Simulation summary

Formula; Space group; Case; Theory; Surface energy σ [J/m^2]
Mg2C3 (magnesium carbide); C2/m, No. 12; (100) surface plane, slab thickness = 4.7 Å; PET-MAD-S 1.6 (machine-learned potential); 1.40